Simulation summary

HSE06 ΔSCF on r2SCAN geometries gives a Zn atom (with a share of the trapped electrons; neighbours O at 1.95 Å; H at 1.67 Å; nearest metal In at 2.56 Å; 1.22 Å from the defect) at an O vacancy holding one H (charge -1; as H on metal; the missing O was bonded to 1 In and 2 Zn; nearest metals Zn at 1.2 Å, In at 1.9 Å, Zn at 2.1 Å, Ga at 3.1 Å and Zn at 3.7 Å) in low-density a-InGaZnO4 (ρ = 5.53 g/cm³) (remark: not checked against measurements; a learned potential made the glass; metals trap two of the electrons, and in HSE06 such forms are almost never as stable as charge +1; includes a lasting rearrangement of the glass; without the cell's charged background, about 0.2 eV higher per unit of positive charge) a core-level Zn 2p binding-energy shift (relative to its element's mean in the defect-free film) of 0.64 eV.